rev-vdW-DF2 run on CN adsorbed on Mo(321) finished: nearest surface Mo distance from adsorbate C = 2.06 Å, nearest surface Mo distance from adsorbate N = 2.14 Å, C-N bond length of the adsorbed species = 1.32 Å
ωB97M-V//ωB97X-D3(BJ) run on gaseous CuCp(SMe2), name: (cyclopentadienyl)(dimethyl sulfide)copper (remark: not checked against measurements) finished: adiabatic IE = 6.85 eV, adiabatic EA (anion relaxes to weakly associated fragments) = 0.08 eV
r2SCAN meta-GGA run on Hf (hafnium metal) (space group No. 194), silicon on a hafnium site at an I2-type (0001) stacking fault finished: dNN(Si), site closest to fault plane = 3.054 Å, shortest interatomic distance to Si at a site far from the fault = 3.04 Å, defect relaxation volume away from the fault, in the bulk-like region = -11.9 Å³
rev-vdW-DF2 run on PF3 adsorbed on Si-terminated CoSi2(111) (remark: this method missed its lab check on binding energies) finished: G_ads (harmonic), 10 Pa, 200 °C = 0.08 eV, G_ads (harmonic), 10 Pa, 300 °C = 0.34 eV, G_ads (harmonic), 10 Pa, 400 °C = 0.59 eV
LAK on r2SCAN geometries run on crystalline SiGe (F-43m) containing 6.25 In_Ge impurities per hundred Ge sites (1.5×10²¹ cm⁻³), ordered alloy, periodic array of neutral dopants, at the undoped r2SCAN lattice, no spin-orbit coupling (remark: the same calculation in HSE06 missed its lab check) finished: optical m* (undoped host, RBA, same hole density p) = 0.363 m₀, unscreened intraband plasma energy ħω_p of the dopant-free host with the Fermi level rigidly shifted to the same hole density = 2.36 eV
r2SCAN meta-GGA run on amorphous indium gallium zinc oxide with an atomic ratio of In:Ga:Zn = 2:2:1, O atom (bonded to 2 In and 2 Ga; 3.47 Å from the defect) at interstitial H (charge -1; as H on metal; nearest metals In at 1.8 Å, In at 2.1 Å, Ga at 3.3 Å, Zn at 3.4 Å and In at 3.6 Å) (remark: not checked against measurements; a learned potential made the glass; usually not the lowest form at this charge; without the cell's charged background, about 0.2 eV higher per unit of positive charge; with the core hole its sign may differ) finished: O 1s BE shift (initial state only) vs. mean O BE of the defect-free film = 0.34 eV, initial-state chemical shift of the O 1s XPS binding energy from the same atom's defect-free value = -0.23 eV
r2SCAN+rVV10//rev-vdW-DF2 run on reaction O2* → 2 O* on Ru(0001) precovered with 2.0 tmm per nm², 1.02 nm² cell, tmm: trimethylenemethane (remark: the same calculation in rev-vdW-DF2 missed its lab check on clean surfaces' barriers; any barrier to entering the layer is left out; no saddle, as the path falls straight to the products; the top lies below the separated reactants or products) finished: highest energy on the proposed pathway, relative to the vapor-phase reactant = -2.46 eV
r2SCAN+rVV10 run on bare RuAl(110) following hydrogen adsorption, 23.9 × 10¹⁴ cm⁻² H added, 1.00 nm² cell (remark: from a provisional projection; r2SCAN+rVV10's magnetism here may be an artefact) finished: ⟨ICOHP⟩ of H–Ru bonds, added H bound to 1 Ru = -3.16 eV, ⟨ICOBI⟩(H–Ru), added H, CN_Ru = 1 = 0.56
r2SCAN meta-GGA run on low-density a-InGaZnO₄ (ρ = 4.75 g/cm³), O atom (bonded to 3 In; 3.12 Å from the defect) at an O vacancy holding two H (charge 0; as two H on metals; the missing O was bonded to 2 In, 1 Ga and 1 Zn; nearest metals Zn at 2.0 Å, Ga at 2.4 Å, In at 2.5 Å, In at 2.5 Å and Ga at 3.3 Å) (remark: such values missed their lab check; a learned potential made the glass) finished: C_Q(¹⁷O) = 5.10 MHz, EFG asymmetry parameter η = 0.54
r2SCAN+rVV10 run on free-standing 2H-WSe₂ monolayer with an O interstitial inside the layer (remark: not checked against measurements) finished: binding energy of the free neutral atom to the sheet (positive if bound) = 3.21 eV
r2SCAN+rVV10 run on Cu2O(100) with 5.6 bridging OH per nm² (a model of copper's native oxide), reaction O-H* + MoCl5 → O-MoCl4* + HCl at a full inhibitor layer of acetic acid (bound by AcOH + OH* → C2H3O2* + H2O; 5.6 per nm²), less one molecule per cell,, 1.43 nm² cell (remark: an unconfirmed saddle) finished: Bader net atomic charge of the reacting O at the saddle point = -1.12 e, Bader net atomic charge of the reacting H at the saddle point = 0.46 e, Bader net atomic charge of the reacting Mo at the saddle point = 1.98 e, Bader net atomic charge of the reacting Cl at the saddle point = -0.43 e
transition-state theory on r2SCAN+rVV10 run on W(110) (clean surface), reaction MoCl5 → MoCl4* + Cl* at a full inhibitor layer of trichloro(propyl)silane (bound by Si(nPr)Cl3 → SiC3H7* + 3 Cl*; 1.3 per nm²), 1.48 nm² cell, gas at 10 Pa (remark: not checked against measurements; from a constrained structure, not a true saddle; other bonds change too; the inhibitors move aside, over an unknown barrier; with estimated vibrations) finished: log10(net TOF / s⁻¹) at 250 °C, without competing reactions = 4.1, log10(net TOF / s⁻¹) at 400 °C, without competing reactions = 4.1, log10(net TOF / s⁻¹) at 550 °C, without competing reactions = 4.0
G0W0 from r2SCAN + r2SCAN relaxation energies run on cubic Y2O3 (space group Ia-3), Ga on Y's site, on the 8a site with 6 O neighbours at a mean 2.28 Å (remark: the host's gap may be too narrow; the carriers probably lie mostly on the host's atoms; not converged with the cell's size; not checked against measurements) finished: E(2-/0) - E_VBM = 5.05 eV
rev-vdW-DF2 run on CCHCCHCO adsorbed on Rh(111) finished: nearest surface Rh distance from adsorbate C = 1.94 Å, nearest surface Rh distance from adsorbate O = 2.13 Å, largest C-C bond length inside the adsorbate = 1.45 Å, C-H bond length of the adsorbed species = 1.10 Å, C-O bond length of the adsorbed species = 1.29 Å
ωB97M(2)//PBE0-D3(BJ) run on the gas-phase reaction ZnMe(GeH3) → ZnMe + GeH3 finished: ΔH_diss(298 K) of the bond = 288.5 kJ mol⁻¹
HSE06-D3(BJ)//r2SCAN+rVV10 run on hydroxylated α-quartz SiO₂(0001) (9.7 geminal silanols/nm²), etch step (*O)SiF3 + H2S(g) → *OH + SiF3(SH)(g) (H2S breaking the last Si-O back bond; once the site has reacted with 1 HF), 1.44 nm² cell finished: calculated electronic gap of the starting thin slab model, counting surface states = 7.45 eV, vacuum-aligned HOMO level of the starting slab = -9.12 eV, energy of the lowest unoccupied state of the initial slab, referenced to vacuum = -1.66 eV, calculated HOMO–LUMO gap of the thin slab after the step (including surface states, any gaseous product removed) = 7.42 eV, vacuum-referenced energy of the slab's highest occupied state after reaction and desorption of any volatile product = -9.07 eV, position of the slab's lowest empty electronic level after the step and loss of any gaseous product (vacuum level set to zero) = -1.65 eV
rev-vdW-DF2//r2SCAN+rVV10 run on Cl-terminated Si(100)-(2×1), one Cl per dimer atom, etch step (*Si)SiCl3 + Cl(g) → *Si• + SiCl4(g) (Cl• breaking the last Si-Si back bond; once the site has reacted with 2 Cl2), 1.18 nm² cell (remark: not checked against measurements; includes the strain of a crowded layer; without the halogen atom's spin-orbit coupling) finished: E_ads before reaction (negative = bound) = -0.48 eV, ΔE_rxn (separated reactants → separated products) = -4.28 eV
transition-state theory on RPBE//r2SCAN+rVV10 run on clean InAs(110), reaction Al (adatom) + In (top layer) → Al (top layer) + In (adatom) (an adatom's exchange into the top layer), 1.57 nm² cell (remark: not checked against measurements; its electronic state is in doubt) finished: base-10 logarithm of the barrier-crossing rate constant in s⁻¹ at 400 °C = 8.3, base-10 logarithm of the barrier-crossing rate constant in s⁻¹ at 550 °C = 9.1, base-10 logarithm of the barrier-crossing rate constant in s⁻¹ at 700 °C = 9.6
transition-state theory on rev-vdW-DF2//r2SCAN+rVV10 run on amorphous Ta₂O₅ with 4.7 OH/nm², reaction O-H* + HfCl4 → O-HfCl3* + HCl at a full inhibitor layer of bis(dimethylamino)dimethylsilane (bound by SiMe2(NMe2)2 + H* → SiC4H12N* + C2H7N; 3.1 per nm²), 1.27 nm² cell, gas at 10 Pa (remark: not checked against measurements; an unconfirmed saddle; one patch of a glass that a learned potential made; the slab has a lower form; with estimated vibrations) finished: Arrhenius parameter Ea for the rate constant from the adsorbed state at 250 °C = 1.44 eV, lg(k/s⁻¹) for the reaction starting from the adsorbed state, 250 °C = -3.1, log10 of the reactive sticking probability at 250 °C = -16.9
ωB97X-D3(BJ) run on gaseous TiCl4(SMe2), name: tetrachloro(dimethyl sulfide)titanium finished: shortest center-to-ligand Ti-Cl distance = 2.190 Å, center-to-ligand d_max(Ti–Cl) = 2.201 Å, Ti-S internuclear distance = 2.623 Å, smallest chlorine–titanium–chlorine angle = 98 °, largest ∠Cl–Ti–Cl = 121 °, smallest angle between Ti–Cl and Ti–S bonds at the same Ti atom = 80 °
HSE06//r2SCAN+rVV10 run on hydroxylated MgO(111), with 13.1 bridging OH per nm², after adsorbing 1.1 HF per nm², 0.92 nm² cell (remark: a rebuilt layer, which a real surface needn't reach) finished: ΔE_vac vs. the unmodified surface (referenced to the potential deep in the slab) = 0.48 eV
LAK + Boltzmann transport run on bcc Mo(100) under a graphene monolayer, 159 Å² surface cell (remark: the same calculation in r2SCAN missed its lab check; the bare face reconstructs in this cell) finished: surface diffuseness 1 − p (0 = fully specular) = 0.777, (ρ_film − ρ0)·t/2 for a thick film with two identical surfaces = 10.44 μΩ cm nm
r2SCAN with HSE06 band edges + a polaron self-interaction correction run on bixbyite indium sesquioxide, substitutional K impurity at the In site (KIn), on the 8a site with 6 O neighbours at a mean 2.18 Å (remark: the host's gap may be too narrow; the carriers probably lie mostly on the host's atoms) finished: E(2-/-) - E_VBM = 1.46 eV, E_CBM - E(2-/-) = 1.15 eV
r2SCAN meta-GGA run on interstitial O₂ in an amorphous In–Ga–Zn oxide with atomic ratio In:Ga:Zn = 1:3:6, at a site beside a void where it rests at charge 0 as a triplet O2 molecule, with O bonded to no metal, and O bonded to no metal (remark: a learned potential made the glass; not checked against measurements, and a related check on crystals missed; one site in one model; includes a lasting rearrangement of the glass) finished: U_eff = -0.51 eV
r2SCAN + T-matrix and Boltzmann transport run on wurtzite ZnO (space group P63mc), P on Zn's site, charge +3, no free-carrier scattering, 1e20 defects/cm³ (remark: this method missed its lab check on dopants that give free carriers; the defect's scattering is probably a little low) finished: average phonon-defect scattering rate at 1.5 THz due to force-constant changes only = 8.7 ns⁻¹, average phonon-defect scattering rate at 2 THz due to force-constant changes only = 120 ns⁻¹, average phonon-defect scattering rate at 3 THz due to force-constant changes only = 130 ns⁻¹, average phonon-defect scattering rate at 4 THz due to force-constant changes only = 130 ns⁻¹
PBE0-D3(BJ) run on gaseous ZrF4(PMe3) finished: distance from the central Zr to the ligand F atom = 1.915 Å, distance from the central Zr to the ligand P atom = 2.873 Å, intrinsic atomic orbital (IAO) charge of the central Zr atom = 1.85 e, atoms-in-molecules (AIM) charge of the central Zr atom = 2.75 e
HSE06 hybrid DFT run on Aurivillius-phase SBT (space group No. 36), substitutional Sb impurity at the Sr site (SbSr), with the pure elements as reservoirs (remark: not checked against measurements) finished: formation energy ΔEf with the Fermi level at the center of the bandgap = 4.67 eV, preferred defect charge q with the electron chemical potential at mid-gap = 1 e, formation energy E_f of the defect with charge +3 for a Fermi level at the top of the valence band = 0.07 eV, formation energy E_f of the defect with charge +1 for a Fermi level at the top of the valence band = 2.78 eV
r2SCAN + transition-state theory with r2SCAN vibrations run on Al adatom on Al-terminated L12 Al3Sc(210), ideal cut, lowest-energy termination (remark: this method missed its lab check on pure metals' adatoms; the barrier is too low for transition-state theory; this ideal face wouldn't be stable in equilibrium) finished: log10 D of the defect itself, not weighted by its concentration, in cm²/s at 300 °C along [001] = -3.7
r2SCAN meta-GGA run on Sn-doped InGaZnO₄ (R3m, 25% of In sites substituted, 3.1×10²¹ cm⁻³), crystal with Ga and Zn in separate layers, periodic array of neutral dopants, at the undoped r2SCAN lattice, no spin-orbit coupling (remark: the same calculation in HSE06 missed its lab check) finished: Drude effective mass in the c direction of the dopant-free host with the same number of electrons in rigid bands = 1.01 m₀, in-plane (⊥ c) electron optical mass for the rigid-band host at equal carrier concentration = 0.561 m₀
B2GP-PLYP-D3(BJ)//ωB97X-D3(BJ) run on gaseous Te(OH), name: hydroxotellurium (remark: not checked against measurements) finished: vertical ionization potential = 8.61 eV, adiabatic IE = 8.54 eV, electron affinity (vertical) = 1.58 eV, adiabatic EA = 1.74 eV, vertical detachment energy of the anion = 1.78 eV
rev-vdW-DF2 run on adsorbed CH₃CH(CH₃)NC(CH₃)NC(CH₃)CH₃ on the Ni-terminated (100) surface of δ-Ni₂Si (axis convention b < a < c) (remark: this method missed its lab check on binding energies) finished: G_ads (harmonic), 10 Pa, 200 °C = -0.88 eV, G_ads (harmonic), 10 Pa, 300 °C = -0.55 eV, G_ads (harmonic), 10 Pa, 400 °C = -0.23 eV
ωB97M-V//ωB97X-D3(BJ) run on gaseous W(NH2)2, name: diamidotungsten (remark: the singlet is spin-contaminated, so the true gap may differ much; a ground state's spin is unsure) finished: ΔE_elec(singlet − quintet) = 0.30 eV